RPBE//rev-vdW-DF2 gives the surface reaction CH3CO_ads → CH3C_ads + O_ads on single-crystal Ru(10-15) (remark: not checked against measurements) a surface reaction energy ΔE, each adsorbate in its own cell of -0.79 eV.